compound  space group  case  theory  remark  γ_surf [J m⁻²]
BaSrHfGeO6  F-43m  (211) facet  r2SCAN meta-GGA  -  1.35
ordered In0.5Ga0.5N  Pmc2_1  (110) facet  r²SCAN+rVV10  -  1.73
CsRe2O6  Cmmm  (170) facet  r2SCAN meta-GGA  -  0.34
TaWCN  P3m1  (01-11) facet  r2SCAN meta-GGA  -  3.39
Zr6CN3  R3  (01-15) facet  r2SCAN meta-GGA  -  2.19
ZnTiV2O8  C2/m  (112) surface  r2SCAN meta-GGA  -  0.52
GdCd7Zn8AsTe7Se8  Cm  (201) surface  r²SCAN+rVV10  -  0.53
Na4CuSc2In3ZrS12  P2/m  (001) surface  r²SCAN+rVV10  -  0.14
Co2PtGe4As2  P21/c  (010) surface  r2SCAN meta-GGA  -  1.09
ThTiN2  Pmmn  (101) facet  r2SCAN meta-GGA  -  1.68
Mg2Ti2Pt3  I4/mmm  (001) facet  GGA-PBEsol  -  0.78
WNiPt  Pnma  (013) facet, without spin polarization  r2SCAN meta-GGA  -  2.67
Ba4Y2O5  P4/mmm  (001) facet  r²SCAN+rVV10  -  0.25
GdBi6Ge5SbTe14  Cm  (203) facet  r²SCAN+rVV10  -  0.44
Os2AsP3  Pm  (101) surface  r²SCAN+rVV10  may be polar  2.11
MoO3  Ama2  (010) facet  r2SCAN meta-GGA  -  0.09
V2O5  P4/nmm  (001) facet  r2SCAN meta-GGA  -  0.08
Rh4GaGeAs2  Pm  (001) facet  r²SCAN+rVV10  -  1.83
Ag24OS7Br8  P-1  (021) surface  r2SCAN meta-GGA  perhaps lowered by a distortion  0.21
monoclinic Cu2SiS3  -  (010) facet  r²SCAN+rVV10  -  0.66
Zn2PtO4  P4_122  (112) facet  r2SCAN meta-GGA  -  1.63
MgHfZr4N6  Cmmm  (010) facet  r2SCAN meta-GGA  -  1.57
LiNiAl2  Fm-3m  (210) facet, without spin polarization  r2SCAN meta-GGA  -  1.54
Ti3GeO8  P4_122  (100) facet  r2SCAN meta-GGA  -  0.82
LaAgBi10Ta4O28  P1  (110) facet  r2SCAN meta-GGA  perhaps lowered by a distortion  0.68
Y6Hf12Ga4N9  C2/m  (11-1) facet  r2SCAN meta-GGA  -  1.98
NiPd2Te2  Ibam  (010) facet, without spin polarization  r2SCAN meta-GGA  -  0.19
AlTa2N3  P6_3/mmc  (10-11) facet  r2SCAN meta-GGA  -  2.82
Y5Pd3  P63/mcm  (0001) surface  r2SCAN meta-GGA  -  0.98
Tl7Pb15Bi5O  R3m  (21-31) facet  r²SCAN+rVV10  -  0.46
Ac3Cu4Si4  Immm  (114) facet  r2SCAN meta-GGA  -  1.03
Li4In6Se11  C2  (421) facet  r²SCAN+rVV10  -  0.59